Calculated properties

MACE-MPA-0 (machine-learned potential) gives Hf3O8Zr (space group Cmmm, orthorhombic) ([001]–[100] shear strain: +5.4%) an elastic strain energy of 12.33 meV/atom and a τ of 5.666 GPa. PET-OMat-S (machine-learned potential) predicts that Ge6PbSi4Sn (space group Pm, monoclinic) (under biaxial strain of -4.5% in the (010) plane, other dimensions fixed) has an elastic strain energy of 50.00 meV/atom and an average in-plane stress (tensile positive) of -7.809 GPa. PET-OMat-S (machine-learned potential) gives SrMnTiSe4 (space group Imma) (-3% biaxial strain in the (001) plane) an elastic strain energy of 10.29 meV/atom and an average in-plane stress (tensile positive) of -2.182 GPa. PET-OMat-S (machine-learned potential) gives Ba2CaOsO6 (space group Fm-3m) (-0.5% biaxial strain in the (111) plane) (remark: not the ground state) an elastic strain energy of 0.471 meV/atom and an average in-plane stress (tensile positive) of -0.978 GPa. rigid-ion Morse (force field) gives rutile titania (space group P42/mnm, tetragonal) ([110]–[001] shear strain: +5.4%) an elastic strain energy of 12.93 meV/atom and a τ of 7.348 GPa. r2SCAN meta-GGA predicts that KLaO6Sn2 (space group P4/mmm, tetragonal) (biaxially strained by +1.6% in the (001) plane) has an elastic strain energy of 6.407 meV/atom and an average in-plane stress (tensile positive) of 4.981 GPa. DFT-LDA gives 2H-silicon (biaxially strained by +2.4% in the (0001) plane) an elastic strain energy of 15.73 meV/atom and an average in-plane stress (tensile positive) of 5.135 GPa. SevenNet-0 (machine-learned potential) predicts that cubic SrHfO3 (space group Pm-3m) (-0.8% uniaxial strain along [110]) has an elastic strain energy of 0.641 meV/atom and a σ (uniaxial, tension positive) of -1.805 GPa. PET-OMat-S (machine-learned potential) predicts that ZB indium(III) arsenide ([001]–[110] shear strain: +4.5%) has an elastic strain energy of 6.448 meV/atom and a τ of 1.544 GPa. rigid-ion Morse (force field) gives GeSi3O8 (space group C2/m) (-1% uniaxial strain along [001]) an elastic strain energy of 0.997 meV/atom and a σ (uniaxial, tension positive) of -3.686 GPa. SevenNet-0 (machine-learned potential) gives BaPbTi2O6 (space group Pmm2) (-1% uniaxial strain along [001]) (remark: doubtful: it relaxed to a cell whose proportions differ from the given one's by over 8%) an elastic strain energy of 0.034 meV/atom and a σ (uniaxial, tension positive) of -0.089 GPa. MACE-MPA-0 (machine-learned potential) gives BaPbZr2O6 (space group Pmm2) (+1.5% uniaxial strain along [001]) an elastic strain energy of 1.414 meV/atom and a σ (uniaxial, tension positive) of 1.824 GPa. MACE-MPA-0 (machine-learned potential) gives a free-standing 2D crystal of CIY (uniaxial strain εxx = +1%, x ∥ shortest lattice vector) an elastic strain energy of 0.667 meV/atom and an in-plane uniaxial stress (+ tensile, − compressive) of 0.890 N/m. MACE-MPA-0 (machine-learned potential) predicts that vacancy-ordered double perovskite rubidium hexachlorostannate (-3% uniaxial deformation along [110]) has an elastic strain energy of 1.230 meV/atom and a σ (uniaxial, tension positive) of -0.444 GPa. MACE-MPA-0+D3(BJ) (machine-learned potential) predicts that H4K4NiPt (space group P4/mmm, tetragonal) (-2% uniaxial deformation along [110]) has an elastic strain energy of 0.859 meV/atom and a σ (uniaxial, tension positive) of -0.699 GPa. r2SCAN+D3(BJ) predicts that 2H-SnS2 (space group P-3m1) (+3% biaxial strain in the (0001) plane, other dimensions held) has an elastic strain energy of 19.97 meV/atom and an average in-plane stress (tensile positive) of 4.486 GPa.